r2SCAN run on zeta-Fe2N-type W₂C, (010) facet, W₂C-terminated, with W₂C beneath finished: work function Φ = 4.34 eV; vs lab value: W2C (phase not stated): work function 4.58 eV (thermionic emission)
r2SCAN run on Ag1 Ca4 Rh1 in C2/c, no. 15, (111̄) facet, Ca-terminated, with Rh beneath finished: work function Φ = 2.76 eV
r2SCAN run on Co1 Fe1 Ga1 Ti1 in F4̄3m, no. 216, (110) facet, Co1 Fe1 Ga1 Ti1-terminated, with Co1 Fe1 Ga1 Ti1 beneath finished: work function Φ = 4.51 eV
r²SCAN+rVV10 run on Pt1 Sb1 Sr1 in P6̄m2, no. 187, (101̄0) facet, Sr-terminated, with Sb beneath finished: work function Φ = 2.23 eV
r2SCAN run on ZrTi2Ga4 in I4/mmm, (110) surface, ending in ZrGa2 over Ga finished: work function Φ = 4.22 eV
r2SCAN run on Ni1 Ti2 in Fd3̄m, no. 227, (111) facet, Ni-terminated, with 3 Ti beneath finished: work function Φ = 3.83 eV
r2SCAN run on D023 ZrAl₃, (001) facet, Al-terminated, with Zr beneath finished: work function Φ = 4.17 eV; vs lab value: ZrAl3 (phase not stated): work function 3.31 eV (1400 K, approximate)
r2SCAN run on Al2 Ba1 Si2 in Cmcm, no. 63, (001) facet, Si-terminated, with Al beneath finished: work function Φ = 4.24 eV
r2SCAN run on Al6 Fe6 Ti1 in Immm, no. 71, (101) facet, TiFe₂Al₂-terminated, with 2 Al beneath finished: work function Φ = 4.40 eV
r2SCAN run on C4 Ni1 Sc3 in Immm, no. 71, (100) facet, C4 Ni1 Sc3-terminated, with C4 Ni1 Sc3 beneath finished: work function Φ = 3.88 eV
r2SCAN run on CuGePS in R3m, (01-12) surface, ending in CuGe over PS finished: work function Φ = 5.23 eV
r2SCAN run on Fe3 Hf2 V1 in R3̄m, no. 166, (101̄1) facet, Hf-terminated, with Fe beneath finished: work function Φ = 3.76 eV
r2SCAN run on BiMn7O12 in Cm, (11-1) surface, ending in 2 O over Mn4O2 finished: work function Φ = 5.39 eV
r2SCAN run on Zr5Pb3Sb in P63/mcm, (0001) surface, ending in Zr2Sb over Zr3Pb3 finished: work function Φ = 3.36 eV
r2SCAN run on Al5 Mg1 Rh6 in Immm, no. 71, (100) facet, Al5 Mg1 Rh6-terminated, with Al5 Mg1 Rh6 beneath finished: work function Φ = 4.65 eV
r2SCAN run on Mn1 V10 in C2/m, no. 12, (201̄) facet, V-terminated, with V, V, V, V and Mn beneath finished: work function Φ = 3.87 eV